Simulation summary

compound & space group & case & theory & remark & change in work of separation per C solute atom vs. the undoped crystal, without surface relaxation [eV] & maximum traction under rigid separation (estimated at the r2SCAN peak-traction opening) [GPa] & relative change in peak traction compared with the pure crystal, estimated at the r2SCAN peak opening [%] \\
\hline
hexagonal TaN & P-6m2 & (10-10) cleavage with C replacing N atoms at the fracture plane, WC-type structure, 2.95 C per nm² or 1 per 4 primitive cells of the plane, neutral cell, cut between atomic planes 1.70 Å apart, with N outermost on one side and Ta on the other & RPBE on rescaled r2SCAN geometries & not checked against measurements; may be of another magnetic state; the guest affects this cut only indirectly & -0.55 & 50.0 & -9.7 \\